Relaxed structures from a DFT study of the etch step (*O)TiF3 + HF(g) + H2O(g) → *OH + H2O(g) + TiF4(g) (HF breaking the last Ti-O back bond, with H2O as the proton's relay; once the site has reacted with 2 HF; Ti in place of the reacting Si atom; the site also has a dative bond to *OH) on α-cristobalite SiO2(101) with 4.9 single silanols per nm²

They can include metastable forms, forms that only their symmetry keeps from distorting, and reference structures, such as a clean host or a free molecule. Many lattices were held, and may come from another functional. Learned potentials proposed many of the starting structures, and made any amorphous part.

A slab (4 F, 20 H, 64 O, 31 Si and 1 Ti atoms), relaxed in r2SCAN+rVV10 with the first 40 atoms held:
120
Lattice="12.8567 0 0 -2.0524 12.6918 0 0 0 25" pbc="T T F"
H 7.08 2.814 6
H 3.353 5.987 6
H -0.375 9.16 6
H 8.755 12.333 6
H 1.73 0.184 6.474
H 10.859 3.357 6.474
H 7.132 6.53 6.474
H 3.405 9.703 6.474
O 5.86 1.102 7.332
O 2.133 4.275 7.332
O 11.262 7.448 7.332
O 7.535 10.621 7.332
Si 6.589 2.542 7.355
Si 2.862 5.715 7.355
Si -0.866 8.888 7.355
Si 8.264 12.061 7.355
Si 2.254 0.295 7.843
O 9.267 0.518 7.774
Si 11.383 3.467 7.843
O 5.539 3.691 7.774
Si 7.656 6.64 7.843
O 1.812 6.864 7.774
Si 3.929 9.813 7.843
O 10.941 10.037 7.774
O 0 2.816 7.898
O 9.129 5.989 7.898
O 5.402 9.162 7.898
O 1.675 12.335 7.898
Si 5.232 0.017 8.345
O 2.383 1.84 8.29
Si 1.505 3.19 8.345
O 11.512 5.013 8.29
Si 10.634 6.363 8.345
O 7.785 8.186 8.29
Si 6.907 9.536 8.345
O 4.058 11.358 8.29
O 7.806 2.577 8.414
O 4.078 5.75 8.414
O 0.351 8.923 8.414
O 9.481 12.096 8.414
Si 9.098 1.715 8.844
Si 5.384 4.897 8.843
Si 1.65 8.065 8.847
O 10.406 2.668 8.867
O 6.685 5.85 8.865
O 2.953 9.018 8.869
Si 10.778 11.24 8.851
O -0.773 12.192 8.864
O 1.553 3.816 9.839
O 10.649 7.006 9.826
O 6.912 10.17 9.827
O 5.3 0.605 9.855
O 8.841 1.108 10.313
O 5.217 4.317 10.338
O 1.424 7.477 10.336
O 10.579 10.674 10.35
O 1.635 11.664 11.129
Si 4.481 0.396 11.224
O 5.526 8.427 11.211
O 0.143 2.131 11.26
Si 0.895 3.556 11.288
O 9.241 5.36 11.299
Si 10.01 6.79 11.289
Si 6.228 9.897 11.271
O 3.451 1.66 11.351
O -0.119 4.764 11.622
O 8.997 7.988 11.639
O 5.079 10.959 11.654
Si 9.434 1.297 11.797
O 10.904 0.636 11.893
Si 5.718 4.488 11.865
Si 1.947 7.661 11.855
Si 11.051 10.864 11.885
O 3.42 7.038 12.028
O 9.598 2.875 12.139
O 7.19 3.867 12.099
O -0.353 10.174 12.105
H 5.362 11.796 12.069
O 2.05 9.236 12.238
Si 1.19 10.594 12.245
Si 12.39 1.08 12.332
Si 8.742 4.228 12.336
O 5.787 6.031 12.321
Si 4.962 7.419 12.345
O -1.623 12.42 12.295
O 11.2 6.785 12.384
O 7.406 9.937 12.381
O 2.032 3.544 12.462
O 5.339 0.422 12.59
Si 3.391 2.682 12.605
O 8.411 0.512 12.788
O 4.667 3.644 12.759
Si -0.358 5.901 12.754
O 0.927 6.883 12.841
Si 8.735 9.116 12.788
O 10.002 10.121 12.852
H 8.798 0.362 13.666
O 1.462 11.389 13.679
O 12.435 1.798 13.79
O 5.192 8.044 13.829
O 8.927 4.753 13.879
O 3.399 1.756 13.979
H 4.864 8.934 14.004
H 9.795 5.112 14.119
O -0.723 5.186 14.17
H -0.38 4.295 14.311
O 8.57 8.45 14.25
Ti 5.041 0.193 14.402
H 11.675 1.572 14.365
H 7.687 8.135 14.475
H 1.013 11.095 14.481
H 2.626 1.697 14.551
F 4.093 11.536 14.707
F 10.077 1.123 14.913
F 6.055 1.525 15.052
H 8.515 3.496 15.072
H 9.372 1.821 15.255
H 7.547 2.319 15.466
O 8.437 2.687 15.624
F 1.854 12.669 15.796

A slab (3 F, 17 H, 63 O, 31 Si and 1 Ti atoms), relaxed in r2SCAN+rVV10 with the first 40 atoms held:
115
Lattice="12.8567 0 0 -2.0524 12.6918 0 0 0 25" pbc="T T F"
H 7.08 2.814 6
H 3.353 5.987 6
H -0.375 9.16 6
H 8.755 12.333 6
H 1.73 0.184 6.474
H 10.859 3.357 6.474
H 7.132 6.53 6.474
H 3.405 9.703 6.474
O 5.86 1.102 7.332
O 2.133 4.275 7.332
O 11.262 7.448 7.332
O 7.535 10.621 7.332
Si 6.589 2.542 7.355
Si 2.862 5.715 7.355
Si -0.866 8.888 7.355
Si 8.264 12.061 7.355
Si 2.254 0.295 7.843
O 9.267 0.518 7.774
Si 11.383 3.467 7.843
O 5.539 3.691 7.774
Si 7.656 6.64 7.843
O 1.812 6.864 7.774
Si 3.929 9.813 7.843
O 10.941 10.037 7.774
O 0 2.816 7.898
O 9.129 5.989 7.898
O 5.402 9.162 7.898
O 1.675 12.335 7.898
Si 5.232 0.017 8.345
O 2.383 1.84 8.29
Si 1.505 3.19 8.345
O 11.512 5.013 8.29
Si 10.634 6.363 8.345
O 7.785 8.186 8.29
Si 6.907 9.536 8.345
O 4.058 11.358 8.29
O 7.806 2.577 8.414
O 4.078 5.75 8.414
O 0.351 8.923 8.414
O 9.481 12.096 8.414
Si 9.103 1.717 8.848
Si 5.384 4.898 8.843
Si 1.649 8.066 8.846
Si 10.777 11.239 8.846
O 10.409 2.671 8.865
O 6.684 5.85 8.864
O 2.952 9.018 8.868
O -0.775 12.192 8.866
O 10.648 7.012 9.823
O 6.918 10.168 9.827
O 5.302 0.606 9.853
O 1.535 3.788 9.853
O 8.886 1.13 10.332
O 5.205 4.32 10.336
O 1.422 7.483 10.336
O 10.558 10.662 10.338
O 1.618 11.67 11.117
Si 4.484 0.389 11.219
O 5.508 8.444 11.211
O 0.055 2.155 11.294
Si 0.871 3.552 11.302
O 9.217 5.367 11.267
Si 9.996 6.787 11.282
Si 6.232 9.903 11.271
O 3.458 1.654 11.357
O -0.111 4.783 11.636
O 8.986 7.989 11.635
O 5.101 10.986 11.643
Si 9.39 1.361 11.849
Si 5.708 4.499 11.862
Si 1.942 7.676 11.854
Si 11.03 10.848 11.869
O 10.833 0.647 12.036
O 3.41 7.048 12.032
O 7.176 3.87 12.086
O -0.37 10.171 12.078
H 5.384 11.808 12.081
O 9.588 2.931 12.18
O 2.044 9.253 12.232
Si 1.169 10.601 12.232
O 5.779 6.044 12.31
Si 4.953 7.431 12.346
O -1.666 12.412 12.268
Si 12.355 1.069 12.351
Si 8.715 4.284 12.365
O 11.185 6.786 12.38
O 7.402 9.93 12.387
O 2.008 3.503 12.474
O 5.354 0.394 12.575
Si 3.391 2.677 12.609
O 4.648 3.663 12.753
Si -0.365 5.925 12.761
O 0.914 6.914 12.843
Si 8.729 9.107 12.792
O 8.356 0.621 12.858
O 9.995 10.118 12.854
H 7.655 1.127 13.291
O 1.399 11.406 13.667
O 12.527 1.768 13.824
O 5.181 8.052 13.83
O 8.851 4.865 13.868
O 3.436 1.755 13.986
H 4.876 8.95 14.006
H 9.726 5.118 14.187
O -0.706 5.228 14.191
O 8.59 8.455 14.262
Ti 5.05 0.143 14.396
H -0.311 4.367 14.364
H 12.043 1.363 14.55
H 7.754 8.022 14.468
H 0.99 11.058 14.468
H 2.664 1.675 14.556
F 3.99 11.391 14.659
F 6.209 1.38 14.918
F 3.931 0 15.811
